transition-state theory on optB88-vdW//r²SCAN+rVV10 run on pristine (100) surface of TiN, reaction phenol → C6H5O* + H* (by C-H scission, on the surface's metal atoms), supercell area 1.16 nm², p_gas = 10 Pa (remark: r2SCAN+rVV10 missed its lab check on sticking probabilities; with estimated vibrations) finished: Arrhenius activation energy of the reaction from the adsorbed state (250 °C) = 1.43 eV, log10 of the rate constant of the reaction from the adsorbed state in s⁻¹ (250 °C) = -1.2, log10 of the reverse rate constant in s⁻¹ (250 °C) = 6.1, log10 of the reaction probability per collision (250 °C) = -9.0
transition-state theory on ωB97M-V//r²SCAN+rVV10 run on amorphous HfO2 with 6.7 OH per nm², reaction O-H* + HfCp(OMe)3 → O-Hf(C5H5)(OMe)2* + MeOH (HfCp(OMe)3 = (cyclopentadienyl)trimethoxohafnium) at a full inhibitor layer of bis(dimethylamino)dimethylsilane (bound by SiMe2(NMe2)2 + H* → SiC4H12N* + C2H7N; 1.7 per nm²), less one molecule per cell,, 1.19 nm² cell, gas at 10 Pa (remark: not checked against measurements; one patch of a glass that a learned potential made; with estimated vibrations) finished: Arrhenius activation energy of the reaction from the adsorbed state (250 °C) = 0.50 eV, log10 of the rate constant of the reaction from the adsorbed state in s⁻¹ (250 °C) = 8.3, log10 of the reverse rate constant in s⁻¹ (250 °C) = 12.8, log10 of the reaction probability per collision (250 °C) = 0.0
transition-state theory on rev-vdW-DF2//r²SCAN+rVV10 run on amorphous Al2O3 with 7.2 OH per 100 Å² of surface, reaction Mo(MeCp)(CO)2(NO) → Mo(MeCp)(CO)(NO)* + CO (Mo(MeCp)(CO)2(NO) = dicarbonyl(methylcyclopentadienyl)(nitrosyl)molybdenum), supercell area 1.11 nm², p_gas = 10 Pa (remark: this method missed its lab check on sticking probabilities; one patch of a glass that a learned potential made; the slab has a lower form) finished: Arrhenius activation energy of the reaction from the adsorbed state (250 °C) = 1.27 eV, log10 of the rate constant of the reaction from the adsorbed state in s⁻¹ (250 °C) = -0.3, log10 of the reverse rate constant in s⁻¹ (250 °C) = 7.1, log10 of the reaction probability per collision (250 °C) = -10.8
transition-state theory on optB88-vdW//r²SCAN+rVV10 run on bare W(110), reaction Hf(NMe2)4 → C8H23HfN4* + H* (by C-H scission; Hf(NMe2)4 = tetrakis(dimethylamido)hafnium) at a full inhibitor layer of 1,3-dimethylimidazol-2-ylidene (bound by IMe → C5H7N2* + ½ H2; 3.4 per nm²), less one molecule per cell,, 1.48 nm² cell, gas at 10 Pa (remark: not checked against measurements; with estimated vibrations) finished: Arrhenius activation energy of the reaction from the adsorbed state (250 °C) = 0.60 eV, log10 of the rate constant of the reaction from the adsorbed state in s⁻¹ (250 °C) = 2.8, log10 of the reverse rate constant in s⁻¹ (250 °C) = 4.8, log10 of the reaction probability per collision (250 °C) = -6.1
transition-state theory on optB88-vdW//r²SCAN+rVV10 run on amorphous Si3N4 with 4.3 NH2 and 4.3 NH per nm², reaction N-H* + MoO2Cl2 → N-MoO2Cl* + HCl at a full inhibitor layer of methanesulfonic acid (bound by MeSO3H + NH2* → CH3SO3* + NH3; 3.4 per nm²), less one molecule per cell,, 1.16 nm² cell, gas at 10 Pa (remark: not checked against measurements; its edge-sharing tetrahedra may be unusually reactive; one patch of a glass that a learned potential made; the slab has a lower form; with estimated vibrations) finished: Arrhenius activation energy of the reaction from the adsorbed state (400 °C) = 1.60 eV, log10 of the rate constant of the reaction from the adsorbed state in s⁻¹ (400 °C) = 1.2, log10 of the reverse rate constant in s⁻¹ (400 °C) = 7.5, log10 of the rate constant of desorption of the gaseous product in s⁻¹ (400 °C) = 13.1, log10 of the reaction probability per collision (400 °C) = -8.4
transition-state theory on optB88-vdW//r²SCAN+rVV10 run on amorphous SiO2 with 4.1 OH per 100 Å² of surface, reaction O-H* + MoO2Cl2 → O-MoO2Cl* + HCl at a full inhibitor layer of CF3COOH (bound by CF3COOH + OH* → C2O2F3* + H2O; 3.4 per nm²), less one molecule per cell,, supercell area 1.45 nm², p_gas = 10 Pa (remark: not checked against measurements; one patch of a glass that a learned potential made; the slab has a lower form; with estimated vibrations) finished: Arrhenius activation energy of the reaction from the adsorbed state (400 °C) = 0.96 eV, log10 of the rate constant of the reaction from the adsorbed state in s⁻¹ (400 °C) = 4.3, log10 of the reverse rate constant in s⁻¹ (400 °C) = 8.5, log10 of the reaction probability per collision (400 °C) = -7.3
transition-state theory on optB88-vdW//r²SCAN+rVV10 run on pristine Ru(0001), reaction RuCpEt(CO)2 → Ru(C5H5)Et(CO)* + CO* (RuCpEt(CO)2 = dicarbonyl(cyclopentadienyl)(ethyl)ruthenium) at a full inhibitor layer of (dimethylamino)trimethylsilane (bound by SiMe3(NMe2) → SiC5H14N* + ½ H2; 1.9 per nm²), less one molecule per cell,, supercell area 1.57 nm², p_gas = 10 Pa (remark: not checked against measurements; with estimated vibrations) finished: Arrhenius activation energy of the reaction from the adsorbed state (250 °C) = 0.52 eV, log10 of the rate constant of the reaction from the adsorbed state in s⁻¹ (250 °C) = 8.0, log10 of the reverse rate constant in s⁻¹ (250 °C) = 6.3, log10 of the forward rate per site in s⁻¹, ignoring the reverse reaction (250 °C) = 4.2
transition-state theory on optB88-vdW//r²SCAN+rVV10 run on pristine Mo(110), reaction Si(nBu)(OH)3 → C4H11O3Si* + H* (by O-H scission; Si(nBu)(OH)3 = butyltrihydroxysilane), supercell area 1.12 nm², p_gas = 10 Pa (remark: r2SCAN+rVV10 missed its lab check on sticking probabilities; with estimated vibrations) finished: Arrhenius activation energy of the reaction from the adsorbed state (250 °C) = 0.24 eV, log10 of the rate constant of the reaction from the adsorbed state in s⁻¹ (250 °C) = 11.8, log10 of the reverse rate constant in s⁻¹ (250 °C) = -4.1, log10 of the reaction probability per collision (250 °C) = 0.0